Computed values

We ran r²SCAN on monoclinic La2AuP2O [C2/m] and found that its cell volume per atom is 21 Å3/atom.
When FePd2Zn [P4/mmm] is calculated with PBEsol, the calculated band gap is 0.0 eV.
When orthorhombic SrMg2Ag [Cmcm] is calculated with HSE06, the density of states N(E) averaged over approximately EF ± 0.2 eV is 0.453 states/eV per atom.
When the point defect Ga(Sn) in tetragonal BaIn2Ir4Sn4 [I-42m] (1 in 12) is calculated with PBEsol, the substitutional energy is 0.4 eV.
We ran r2SCAN+rVV10 on MnFeSi2 [P21] and found that its density of states N(E) averaged over approximately EF ± 0.4 eV is 0.511 states/eV per atom, its spin polarisation in the vicinity of the Fermi level is -55.10 % and its maximum local spin moment is 2.048 Bohr magnetons.
When the point defect B(Ga) in tetragonal In3Ga2AlSb6 [P-4m2] (1 in 4) is calculated with r2SCAN+SOC (remark: doubtful: it includes the strain energy of another functional's geometry), the substitutional energy is 2.2 eV.
We ran PBEsol on Nb substituting for Zr in ZrRh3Zn2 [P-3m1] (1 in 6) and found that its substitutional energy is 0.8 eV.
When the (100) surface of orthorhombic LaTiO3 [Pnma] (5.6 Å film) is calculated with r²SCAN, the specific surface energy is 1.2 J m⁻².
When the monoclinic MgHf5N6 (010) surface [C2/m] (14.2 Å film) is calculated with PET-OMAD-S (machine-learned potential), the specific surface energy is 3.1 J m⁻².
When a neutral Te-on-Cd antisite (site 3 of 5) in Cd5STe4 [Cm] (30-atom cell, from the pure elements) is calculated with LDA (remark: doubtful: it includes the strain energy of another functional's geometry), the formation energy is 1.7 eV.
When the point defect Mg(Hf)^0 in tetragonal MgHf2Pd9 [P4/mmm] (24-atom cell, from the pure elements) is calculated with r2SCAN+SOC (remark: doubtful: it includes the strain energy of another functional's geometry), the formation energy is 1.9 eV.
We ran PBEsol on the point defect Ta(Sn)^0 in trigonal TaSn2 [P3112] (27-atom cell) and found that its density of states N(E) averaged over approximately EF ± 0.4 eV is 0.440 states/eV per atom.
When the monoclinic BaSI (010) surface [C2/m] (9.5 Å film) is calculated with WC (remark: doubtful: it includes the strain energy of another functional's geometry), the specific surface energy is 0.3 J m⁻².
When the (110) surface of Au [C2/m] (9.9 Å film) is calculated with PBEsol, the specific surface energy is 0.9 J m⁻². Experiment gives Au (fcc, Fm-3m) a mean surface energy of 1.4 J/m² (solid surface tension).
When Mg2Ir2Li3Zn [C222] is calculated with r²SCAN, the ρ_calc is 7.566 g/cm³, the ⟨dNN⟩ is 2.667 Å, the lattice constant a is 5.482 Å, the lattice constant b is 7.585 Å, the c-axis lattice parameter is 5.481 Å and the average nearest-neighbor distance around Zn (CN = 12) is 2.721 Å.
When the monoclinic Ir2O2F3 (110) surface [C2/c] (8.7 Å film) is calculated with HSE06 (remark: doubtful), the conduction band minimum below the vacuum level is 5.9 eV.
We ran r²SCAN on the orthorhombic ordered Mg0.5Hg0.5Te (100) surface [Pmn21] (4.6 Å film) and found that its ionization energy is 5.7 eV.
We ran LDA on a neutral Co vacancy in NbCo2Cu [Fm-3m] (32-atom cell, from the pure elements) (remark: doubtful: it includes the strain energy of another functional's geometry) and found that its formation energy is 1.7 eV.
When the (11-20) surface of Y3PS2 [P-3m1] (7.8 Å film) is calculated with r²SCAN, the work function is 2.9 eV.
We ran PET-OMAD-S (machine-learned potential) on the point defect V(Mo)^0 in orthorhombic NbMoSi [Pnma] (24-atom cell, from the pure elements) and found that its formation energy is 1.7 eV.
When a neutral Ni vacancy in NiSn2 [Fm-3m] (24-atom cell, Ni-rich) is calculated with r2SCAN+rVV10, the formation energy is 1.0 eV.
When the point defect V(Ni)^0 in orthorhombic WNi2 [Immm] (27-atom cell, Ni-rich) is calculated with r²SCAN, the formation energy is 2.3 eV.
When the trigonal MgCdZnSe3 (11-20) surface [P3m1] (6.2 Å film) is calculated with LDA, the conduction band minimum below the vacuum level is 4.2 eV.
We ran r2SCAN+rVV10 on the point defect Zn(Ni) (next to 3 Ga, 1 La, 3 Ni and 3 Y) in hexagonal LaYNi4Ga2 [P-6m2] (1 in 16) and found that its density of states N(E) averaged over approximately EF ± 0.4 eV is 0.605 states/eV per atom.